monoclinic Cs2InPuCl6 (P2_1/c, monoclinic) was studied in r2SCAN+U, where its magnetic moment equals 0.5 Bohr magnetons per atom.
rhombohedral Mo7Mn (R-3m, rhombohedral) was studied in r²SCAN, where its magnetic moment equals 0.0 Bohr magnetons per atom.
rhombohedral Rb2Cu3RhF12 (R-3m, rhombohedral) was studied in r²SCAN, where its magnetic moment equals 0.1 Bohr magnetons per atom.
Within r²SCAN, ScUS3 (Cmcm) is found to have a magnetic moment of 0.0 Bohr magnetons per atom.
trigonal Ti5Ni7 (P-3m1, trigonal) was studied in r²SCAN, where its magnetic moment equals 0.0 Bohr magnetons per atom.
Within r²SCAN, orthorhombic Ta2Nb3Fe (Cmmm, orthorhombic) is found to have a magnetic moment of 0.0 Bohr magnetons per atom.
orthorhombic Ca6Pd2In (Immm, orthorhombic) was studied in r²SCAN, where its magnetic moment equals 0.1 Bohr magnetons per atom.
rhombohedral ordered ScHf0.5Zr0.5 (R3m, rhombohedral) was studied in r²SCAN, where its magnetic moment equals 0.2 Bohr magnetons per atom.
tetragonal ScTiGa2 (P4/mmm, tetragonal) was studied in r²SCAN, where its magnetic moment equals 0.0 Bohr magnetons per atom.
Within r²SCAN, rhombohedral Na3RhPu3S8 (R-3m, rhombohedral) is found to have a magnetic moment of 0.9 Bohr magnetons per atom.
trigonal cerium(III) oxide (P-3m1, trigonal) was studied in r2SCAN+U, where its magnetic moment equals 0.0 Bohr magnetons per atom.
tetragonal Ni2Pd3Au (P4/mmm, tetragonal) was studied in r²SCAN, where its magnetic moment equals 0.4 Bohr magnetons per atom.
orthorhombic Sc2ZrCoCu2Al3 (Amm2, orthorhombic) was studied in r²SCAN, where its magnetic moment equals 0.1 Bohr magnetons per atom.
orthorhombic CeEuCr2O6 (Imm2, orthorhombic) was studied in r2SCAN+U, where its magnetic moment equals 0.7 Bohr magnetons per atom.
cubic VRhIrZn (F-43m, cubic) was studied in r²SCAN, where its magnetic moment equals 0.3 Bohr magnetons per atom.
Within r²SCAN, CoIr2 (I4/mmm) is found to have a magnetic moment of 0.0 Bohr magnetons per atom.
tetragonal Zr2NbGa2 (P4/mbm, tetragonal) was studied in r²SCAN, where its magnetic moment equals 0.0 Bohr magnetons per atom.
Within r²SCAN, orthorhombic Ni3Pt (Imm2, orthorhombic) is found to have a magnetic moment of 0.7 Bohr magnetons per atom. Measurements on Ni0.75Pt0.25 (alloy) find a saturation moment per atom of 0.44 μB.
Within r²SCAN, monoclinic Na2Sr3PuO6 (C2/m, monoclinic) is found to have a magnetic moment of 0.0 Bohr magnetons per atom.
Within r²SCAN, tetragonal YMn4Fe8 (I4/mmm, tetragonal) is found to have a magnetic moment of 0.0 Bohr magnetons per atom.
Within r²SCAN, KPu2S6 (Immm) is found to have a magnetic moment of 1.0 Bohr magnetons per atom.
Within r²SCAN, orthorhombic Ti2PtAl (Immm, orthorhombic) is found to have a magnetic moment of 0.0 Bohr magnetons per atom.
Within r²SCAN, monoclinic Fe3Ni6Ga (P2_1/m, monoclinic) is found to have a magnetic moment of 1.2 Bohr magnetons per atom.
Within r²SCAN, rhombohedral Na3Pu3TaS8 (R-3m, rhombohedral) is found to have a magnetic moment of 1.1 Bohr magnetons per atom.